Task: estimate the r2SCAN result for NiAgZn6 (space group P4/mmm).
Answer: elastic constant C11 137 GPa, elastic constant C12 109 GPa, elastic constant C13 103 GPa, elastic constant C33 139 GPa, elastic constant C44 62.9 GPa and elastic constant C66 70.0 GPa

Task: estimate the r2SCAN result for Ba5V3O12F apatite.
Answer: elastic constant C11 101 GPa, elastic constant C12 46.3 GPa, elastic constant C13 44.7 GPa, elastic constant C33 118 GPa and elastic constant C44 25.9 GPa

Task: estimate the r2SCAN+rVV10 result for the nickel bismuth sulfide Ni2BiS (space group #51) (remark: elastically unstable).
Answer: elastic constant C44 15.4 GPa, elastic constant C55 -7.2 GPa and elastic constant C66 41.9 GPa

Task: estimate the r2SCAN+rVV10 result for alpha-Ti(HPO4)2·H2O.
Answer: elastic constant C44 31.3 GPa, elastic constant C55 32.1 GPa, elastic constant C66 57.5 GPa, elastic constant C15 -13.6 GPa, elastic constant C25 9.8 GPa and elastic constant C35 -3.5 GPa

Q: What does r2SCAN give for ordered YIn0.2Al0.8 (space group #123)?
A: The elastic constant C11 is 83.4 GPa, the elastic constant C12 is 53.4 GPa, the elastic constant C13 is 57.9 GPa, the elastic constant C33 is 77.5 GPa, the elastic constant C44 is 64.1 GPa and the elastic constant C66 is 65.5 GPa.

Task: estimate the r2SCAN result for Mg3Ni4Ga2 (space group C2/m).
Answer: elastic constant C44 56.1 GPa, elastic constant C55 26.1 GPa, elastic constant C66 37.7 GPa, elastic constant C15 5.8 GPa, elastic constant C25 8.1 GPa and elastic constant C35 3.4 GPa

Q: What does r2SCAN+rVV10 give for tantalum triselenide (TaSe3) (space group #11)?
A: The elastic constant C11 is 166 GPa, the elastic constant C12 is 27.7 GPa, the elastic constant C13 is 17.6 GPa, the elastic constant C22 is 181 GPa, the elastic constant C23 is 20.7 GPa and the elastic constant C33 is 65.3 GPa.

Task: estimate the r2SCAN result for Sc2Rh5SiB2 (space group P4/mbm).
Answer: elastic constant C11 377 GPa, elastic constant C12 155 GPa, elastic constant C13 157 GPa, elastic constant C33 343 GPa, elastic constant C44 99.4 GPa and elastic constant C66 139 GPa

Task: estimate the r2SCAN result for Y6SbAs2P3 (space group #12).
Answer: elastic constant C11 181 GPa, elastic constant C12 30.7 GPa, elastic constant C13 32.9 GPa, elastic constant C22 150 GPa, elastic constant C23 63.2 GPa and elastic constant C33 150 GPa

Q: What does r2SCAN give for W3Rh5 intermetallic (space group #38)?
A: The elastic constant C11 is 582 GPa, the elastic constant C12 is 186 GPa, the elastic constant C13 is 204 GPa, the elastic constant C22 is 557 GPa, the elastic constant C23 is 185 GPa and the elastic constant C33 is 518 GPa.

Q: What does r2SCAN give for Ba4Zn3In intermetallic (space group #139)?
A: The elastic constant C11 is 45.5 GPa, the elastic constant C12 is 8.2 GPa, the elastic constant C13 is 15.4 GPa, the elastic constant C33 is 39.1 GPa, the elastic constant C44 is 18.4 GPa and the elastic constant C66 is 12.2 GPa.

Q: What does r2SCAN give for La4Pd3Pt (space group Pmm2)?
A: The elastic constant C44 is 29.7 GPa, the elastic constant C55 is 15.7 GPa and the elastic constant C66 is 23.2 GPa.

Q: What does r2SCAN give for TiAgAuIn intermetallic (space group #119)?
A: The elastic constant C11 is 188 GPa, the elastic constant C12 is 57.9 GPa, the elastic constant C13 is 113 GPa, the elastic constant C33 is 124 GPa, the elastic constant C44 is 68.9 GPa and the elastic constant C66 is 9.7 GPa.

Q: What does r2SCAN give for CoGa4Al intermetallic (space group #140)?
A: The elastic constant C11 is 165 GPa, the elastic constant C12 is 39.2 GPa, the elastic constant C13 is 79.7 GPa, the elastic constant C33 is 208 GPa, the elastic constant C44 is 28.5 GPa and the elastic constant C66 is 55.6 GPa.

Q: What does r2SCAN+rVV10 give for C10H8B2N4F4 (space group C2/m)?
A: The elastic constant C11 is 65.2 GPa, the elastic constant C12 is -0.8 GPa, the elastic constant C13 is 5.6 GPa, the elastic constant C22 is 26.2 GPa, the elastic constant C23 is 10.9 GPa and the elastic constant C33 is 32.0 GPa.

Q: What does r2SCAN give for Sc2ZrNi9 intermetallic (space group #166)?
A: The elastic constant C11 is 292 GPa, the elastic constant C12 is 134 GPa, the elastic constant C13 is 110 GPa, the elastic constant C33 is 306 GPa, the elastic constant C44 is 66.8 GPa and the elastic constant C14 is 12.6 GPa.

Task: estimate the r2SCAN result for La2Ni4GeP3 (space group P4mm).
Answer: elastic constant C11 235 GPa, elastic constant C12 62.1 GPa, elastic constant C13 76.9 GPa, elastic constant C33 112 GPa, elastic constant C44 90.4 GPa and elastic constant C66 59.5 GPa

Task: estimate the r2SCAN+U result for Ag2NiPdO4 (space group P2/m).
Answer: elastic constant C44 12.8 GPa, elastic constant C55 13.1 GPa, elastic constant C66 58.0 GPa, elastic constant C15 0.0 GPa, elastic constant C25 -2.3 GPa and elastic constant C35 -3.8 GPa

Q: What does r2SCAN give for Sc4Ru5Ga (space group P4/mmm)?
A: The elastic constant C11 is 265 GPa, the elastic constant C12 is 114 GPa, the elastic constant C13 is 103 GPa, the elastic constant C33 is 283 GPa, the elastic constant C44 is 57.6 GPa and the elastic constant C66 is 63.9 GPa.

Task: estimate the r2SCAN+U+rVV10 result for the nickel cobalt oxide NiCo5O12 (space group #2).
Answer: elastic constant C24 -0.3 GPa, elastic constant C25 -5.3 GPa, elastic constant C26 -5.0 GPa, elastic constant C34 0.1 GPa, elastic constant C35 0.0 GPa and elastic constant C36 -1.2 GPa

Q: What does r2SCAN give for Cu4AuGa intermetallic (space group #59)?
A: The elastic constant C11 is 171 GPa, the elastic constant C12 is 141 GPa, the elastic constant C13 is 140 GPa, the elastic constant C22 is 214 GPa, the elastic constant C23 is 104 GPa and the elastic constant C33 is 214 GPa.

Task: estimate the r2SCAN result for ErAl (space group Pbcm).
Answer: elastic constant C11 147 GPa, elastic constant C12 40.3 GPa, elastic constant C13 26.7 GPa, elastic constant C22 148 GPa, elastic constant C23 37.1 GPa and elastic constant C33 139 GPa

Task: estimate the r2SCAN+U result for Ba3CrO5 (space group I4/mcm).
Answer: elastic constant C11 115 GPa, elastic constant C12 45.5 GPa, elastic constant C13 64.1 GPa, elastic constant C33 130 GPa, elastic constant C44 50.6 GPa and elastic constant C66 34.8 GPa

Task: estimate the r2SCAN result for the iridium palladium arsenide IrPd3As8 (space group #148).
Answer: elastic constant C11 202 GPa, elastic constant C12 94.1 GPa, elastic constant C13 101 GPa, elastic constant C33 191 GPa, elastic constant C44 73.5 GPa and elastic constant C14 20.1 GPa

Task: estimate the r2SCAN result for Ba3Al2ZrO8 (space group P-3m1).
Answer: elastic constant C11 213 GPa, elastic constant C12 65.3 GPa, elastic constant C13 50.5 GPa, elastic constant C33 229 GPa, elastic constant C44 41.3 GPa and elastic constant C14 -11.3 GPa

Task: estimate the r2SCAN+U result for YTiSi2O7 (space group C2).
Answer: elastic constant C44 67.0 GPa, elastic constant C55 93.7 GPa, elastic constant C66 66.4 GPa, elastic constant C15 -14.4 GPa, elastic constant C25 40.2 GPa and elastic constant C35 8.8 GPa

Task: estimate the r2SCAN+rVV10 result for Sr3OTe2 (space group #15).
Answer: elastic constant C11 63.2 GPa, elastic constant C12 18.3 GPa, elastic constant C13 23.4 GPa, elastic constant C22 73.8 GPa, elastic constant C23 28.8 GPa and elastic constant C33 80.2 GPa

Q: What does r2SCAN give for the europium rhodium boride Eu3Rh8B6 (space group #69)?
A: The elastic constant C11 is 345 GPa, the elastic constant C12 is 105 GPa, the elastic constant C13 is 106 GPa, the elastic constant C22 is 285 GPa, the elastic constant C23 is 127 GPa and the elastic constant C33 is 357 GPa.

Task: estimate the r2SCAN+rVV10 result for Ba3Bi intermetallic (space group #11).
Answer: elastic constant C44 13.4 GPa, elastic constant C55 5.4 GPa, elastic constant C66 7.6 GPa, elastic constant C15 2.7 GPa, elastic constant C25 -0.4 GPa and elastic constant C35 0.5 GPa

Q: What does r2SCAN give for Y4CTe2Se (space group P2/m)?
A: The elastic constant C46 is 13.9 GPa.

Task: estimate the r2SCAN result for Hf3S4 (space group Cmmm).
Answer: elastic constant C11 165 GPa, elastic constant C12 40.6 GPa, elastic constant C13 119 GPa, elastic constant C22 296 GPa, elastic constant C23 25.8 GPa and elastic constant C33 185 GPa

Task: estimate the r2SCAN result for Ni7Cu4Zn intermetallic (space group #2).
Answer: elastic constant C11 322 GPa, elastic constant C12 140 GPa, elastic constant C13 112 GPa, elastic constant C22 311 GPa, elastic constant C23 111 GPa and elastic constant C33 343 GPa